Within DFT (LDA), polar orthorhombic HfO2 (space group 29) with cation-site Pb at 3.12% and compensating O vacancies on 1.56% of the O sublattice (cell relaxed to zero stress, single Hf31PbO63 SQS, all units switched together through Pbcm, oxygen penetrating the cation planes) (remark: the same calculation in r2SCAN+rVV10 missed its lab check; real films switch at far lower fields) is found to have an intrinsic Ec from the steepest slope of the path (forward) of 17.5 MV/cm and an intrinsic coercive field from the maximum slope of the switching path, backward of 17.4 MV/cm. Within DFT (LDA), wurtzite AlN with O on 12.5% of the anion sites and compensating vacancies on 4.17% of the cation sites (stress-free, Al46N42O6 cell, uniform polarization reversal through the layered hexagonal structure) (remark: the same calculation in r2SCAN+rVV10 missed its lab check; real films switch at far lower fields) is found to have an intrinsic Ec from the steepest slope of the path (forward) of 25.6 MV/cm and an intrinsic coercive field from the maximum slope of the switching path, backward of 25.5 MV/cm.